Computed values

At the PBE0-D3(BJ) level, gaseous Zr(NMe2)3(OSiH3) shows a μ of 1.76 D, a highest occupied molecular orbital (HOMO) energy of -6.11 eV, a theoretical HOMO–LUMO gap of 5.73 eV, a zero-point correction of 715.2 kJ/mol, a S⦵(298 K) of 617 J/(mol K) and a harmonic frequency of the strongest IR band of 970 cm-1. At the r2SCAN level, an O atom (bonded to 1 Ga and 2 Zn; to 1 In, 1 Ga and 1 Zn without the defect; 3.16 Å from the defect) at an O vacancy holding one H (charge -1; as H on metal; the missing O was bonded to 2 In and 1 Ga; nearest metals Ga at 1.9 Å, In at 2.0 Å, In at 3.1 Å, Zn at 3.1 Å and In at 3.8 Å) in a-InGaZnO4 at a low density of 4.75 g/cm³ (remark: such values missed their lab check; a learned potential made the glass; it may ionize in a larger cell; metals trap two of the electrons, and in HSE06 such forms are almost never as stable as charge +1) shows a nuclear quadrupole coupling constant C_Q of ¹⁷O of 4.05 MHz and an EFG tensor asymmetry of 0.41. At the LC-ωPBE-D3(BJ)/SMD//B3LYP-D4 level, the wet-etch step in which HF and H3O⁺ in water jointly break the Si-O bond of the SiO2 cluster model SiF3-OSiH3 (associative alternative to the most favorable pathway found, 1 M etchant as a preformed complex, 3 added explicit waters) (remark: this method missed its lab check) shows a free energy of activation ΔG_act (25 °C, max. rise from reactants or any prior minimum) of 55.9 kJ/mol. According to r2SCAN on r2SCAN+rVV10 geometries, the reaction Si-N + HF → Si-F + H-N of one molecule with one Si-N bond in a-SiBCN containing 8 at.% H (Si28B24N54C8H10 cell) (attack on Si bonded to 3 N and 1 C, at one 1.86 Å bond chosen for a low-energy TS, the leaving N linking 3 Si with angles of 107° and 119° to that bond) (remark: the same calculation in r2SCAN+rVV10 missed its lab check on reaction energies; the glass is a bond-switching model; this glass's gap and easiest reactions may be those of defects; the attacked bond doesn't fully break) has a Δ_rE relative to the infinitely separated molecule and glass, negative if exoergic of -2.07 eV. According to transition-state theory on r2SCAN+rVV10 (no better than guessing on published processes), the initial uptake of MoO2Cl2 after the inhibitor butanal (100 Pa; a layer with a one-molecule gap in each cell wherever it stays) on bare W(110) versus amorphous HfO2 with 6.7 OH per nm² (precursor at 10 Pa) (remark: this method missed its lab check on sticking probabilities; first steps on ideal surfaces, not a film's selectivity; one patch of a glass that a learned potential made; this approach missed its lab check on selectivity; uptake on HfO2 is rough; uptake on W(110) may be too high) has a log10 of the W(110)/HfO2 uptake rate ratio at 250 °C of 0.0, a log10 of the W(110)/HfO2 uptake rate ratio at 400 °C of 0.0 and a log10 of the W(110)/HfO2 uptake rate ratio at 550 °C of 0.0. According to DD-r2SCAN, the P_N defect in wurtzite gallium nitride [P6_3mc] (μ_tot(q = +1) = 1 μB, μ_tot(q = 0) = 0 μB) (remark: such values missed their lab check) has an effective phonon frequency ħΩ for charge state +1 in the +1/0 configuration coordinate diagram of 33 meV, a reorganization energy in charge state 0, from the optimized geometry of charge state +1 of 0.44 eV, a S (q = 0, from the q = +1 geometry) of 8.9, an effective phonon frequency ħΩ for charge state 0 in the +1/0 configuration coordinate diagram of 41 meV and a spectral width of the emission at T = 0 K (e⁻ capture, initial q = +1) of 0.39 eV. At the rev-vdW-DF2 level, CH3C(O)CHC(CH2)O/Ru(10-11) (remark: this method missed its lab check) shows an E_form (ref. CH4(g), H2O(g), H2(g)) of 3.07 eV. According to transition-state theory on rev-vdW-DF2//r2SCAN+rVV10, the reaction MoCl5 → MoCl4* + Cl* at a full inhibitor layer of HCOOH (bound by HCOOH → CHO2* + ½ H2; 7.4 per nm²) on clean (110) surface of tungsten (10 Pa gas pressure, 1.48 nm² cell) (remark: not checked against measurements; from a constrained structure, not a true saddle; the inhibitors move aside, over an unknown barrier; the top may be a constrained point on the way into the layer; with estimated vibrations) has a log10(k/s⁻¹) from the adsorbed state at 400 °C of 3.0. At the r2SCAN level, monoclinic (P21/c) Hf0.5Zr0.5O2 with Al on 6.25% of the cation sites, compensating vacancies on 1.56% of the O sites and uncompensated vacancies on 3.12% of the O sites (stress-free, one quasi-random Hf15Zr15Al2O61 cell) (remark: not checked against measurements) shows an average low-frequency dielectric constant at constant strain of 18.5, a mean electronic dielectric constant of 4.99, a lowest principal static dielectric constant at constant strain of 15.4, an intermediate principal clamped static permittivity ε^S of 19.0 and a largest principal static dielectric constant at fixed strain of 21.0. At the harmonic transition-state theory on optB88-vdW//rev-vdW-DF2 level, the surface reaction Al(CH3)3* + IrF6* ⟶ Al(CH3)3F* + IrF5* on the Al/Ir-terminated IrAl(110) slab (remark: the same calculation in rev-vdW-DF2 missed its lab check on barriers; the barrier may be far too high, as the path may not begin at the reactant's lowest pose; only an estimate, as no saddle converged) shows a log10 of the reverse rate constant in s⁻¹ at 300 °C, per site at unit coverages of -18.7. According to transition-state theory with Eckart tunneling on ωB97M-V//ωB97X-D3(BJ) (ωB97X-V for some structures), the vapor-phase conversion of NiCl2 into NiH(NH2)Cl2 via NH3 oxidative addition (remark: this method missed its lab check on rates; needs a change of spin, so may be far slower; may be far slower at low pressure; the pair may be trapped as a complex) has a log10 of the HPL rate coefficient (cm³ molecule⁻¹ s⁻¹) on the singlet PES at 100 °C of -44.0, a log10 of the HPL rate coefficient (cm³ molecule⁻¹ s⁻¹) on the singlet PES at 200 °C of -37.4, a log10 of the HPL rate coefficient (cm³ molecule⁻¹ s⁻¹) on the singlet PES at 300 °C of -33.0 and a log10 of the HPL rate coefficient (cm³ molecule⁻¹ s⁻¹) on the singlet PES at 400 °C of -29.9. At the r2SCAN+rVV10 level, antipolar orthorhombic (Pbca) HfO2 with Al on 12.5% of the cation sites and compensating vacancies on 3.12% of the O sites (stress-free, one quasi-random Hf28Al4O62 cell) shows an effective coordination number of aluminum of 5.3, a d_mean(Al), bond length of 1.935 Å, an effective coordination number of hafnium of 6.6, a d_mean(Hf), bond length of 2.121 Å, an effective coordination number of oxygen of 3.3 and a d_mean(O), bond length of 2.093 Å. According to BEEF-vdW on rev-vdW-DF2 geometries, an ordered monolayer of the thiol C6HF5S (R-SH → RS* + ½ H2, R = pentafluorophenyl) on bare Cu(111) (2.6 molecules per nm², 1 per cell) (remark: not checked against measurements) has a work function of the surface without the monolayer of 4.99 eV. According to PBEsol, HfO2:Sr (monoclinic P21/c, Sr = 6.25% of cations, compensating V_O = 3.12% of O sites, adjacent cation planes ⊥ polar-phase b filled sequentially with Sr) (fully relaxed Hf30Sr2O62 supercell) (remark: not checked against measurements) has an energy above the polar orthorhombic phase (Pca2_1) of -34.8 meV per formula unit. According to r2SCAN, Al_Zr–V_Zr defect complex in ZrAl [Cmcm] (remark: not checked against measurements; its lowest form is Al vacancy plus 2 × Al on Zr's site; uses lower magnetic states in which it wasn't relaxed) has a binding energy of the complex for Al vacancy and 2 × Al on Zr's site (isolated defects minus complex) of 0.90 eV. According to r2SCAN, a Zn atom (bonded to 4 O; 2.74 Å from the defect) at an O vacancy holding one H (charge +1; as H on metal; the missing O was bonded to 2 In and 2 Zn; nearest metals In at 2.1 Å, Zn at 2.2 Å, In at 2.5 Å, Zn at 2.7 Å and Zn at 2.7 Å) in a-In-Zn-O (cation ratio In:Zn = 1:3) (remark: not checked against measurements; a learned potential made the glass; without the cell's charged background, about 0.2 eV higher per unit of positive charge; with the core hole its sign may differ) has an initial-state Zn 1s core-level shift (CLS) from the mean Zn binding energy in the defect-free film of 0.22 eV and a Zn 1s binding energy shift in the initial-state approximation, relative to the same atom without the defect of 0.25 eV. At the r2SCAN+rVV10 level, the reaction MoCl5 → MoCl5* (between the inhibitors) at a full inhibitor layer of methanethiol (bound by MeSH → CH3S* + ½ H2; 6.2 per nm²) on bare (100) face of TiN (supercell area of 1.78 nm²) (remark: not checked against measurements; the top may be a constrained point on the way into the layer) shows a saddle-point energy relative to the isolated reactants of -1.27 eV. At the r2SCAN on r2SCAN+rVV10 geometries level, a surface Hf atom (bonded to 5 O, and to O of the adsorbate; 2.4 Å below the adsorbate-free surface's top heavy atom) beside reacted HCHO (turned into CH3O2 (with OH from the slab, on Hf)) on amorphous HfO2 with a surface OH density of 6.7 nm⁻² (θ = 0.84 nm⁻²) (remark: one small patch, and a learned potential made the glass; other products may be lower) shows a ground-state Bader charge of Hf of 2.65 e and a Bader charge on Hf in the core-hole state, including the charge of the hole of 2.81 e. According to HSE06 ΔSCF on r2SCAN+rVV10 geometries, a C atom (bonded to 2 C and N) of intact adsorbed aniline on bare (100) face of MgO (θ = 0.71 nm⁻²) (remark: not checked against measurements) has a ΔE_B(C 1s) relative to C bound to N and 2 C in aniline(g) of -0.31 eV. According to r2SCAN+rVV10//rev-vdW-DF2, the dissociation step *CH2C → *CH2 + *C on the Al-terminated (110) facet of Al3Ta (remark: not checked against measurements) has a reaction energy relative to isolated adsorbed species, without coadsorbate interactions of 0.99 eV. At the r2SCAN on r2SCAN+rVV10 geometries level, one H2O molecule in hydrogenated amorphous silicon (a-Si:H) containing 10% hydrogen (H12Si108 supercell) (deepest energy well in a single cell, centered 2.81 Å from the closest atom of the undisturbed matrix, with a closest contact of 2.52 Å between H and Si) (remark: not checked against measurements; a learned potential made the glass; for the intact gas, which may also react with the glass) shows an E(host + dissolved gas) − E(host) − E(free gas) of 0.02 eV. At the HSE06 level, a vanadium interstitial in silicon-I (charge state +2, 3 unpaired electrons) shows a direction-independent on-site spring constant k of vanadium of 10.2 eV/Å². At the harmonic transition-state theory on optB88-vdW//rev-vdW-DF2 level, Me-amd* + NH3* → HMe-amd* + NH2* on the Ni(111) surface (HMe-amd: N,N'-dimethylacetamidine, Me-amd: N,N'-dimethylacetamidinate) (remark: the same calculation in rev-vdW-DF2 missed its lab check on barriers) shows a log10(k_f/s⁻¹) at 200 °C, per site at unit coverages of 3.2, a log10(k_f/s⁻¹) at 300 °C, per site at unit coverages of 4.4, a log10(k_f/s⁻¹) at 400 °C, per site at unit coverages of 5.3 and a log10 of the reverse rate constant in s⁻¹ at 300 °C, per site at unit coverages of 9.8. At the r2SCAN-D4//ωB97X-D3(BJ) level, the electron-induced heterolytic cleavage RhOBr → RhO⁺ + Br⁻ in the gas phase (remark: not checked against measurements) shows a 0 K thermochemical threshold energy of 8.54 eV.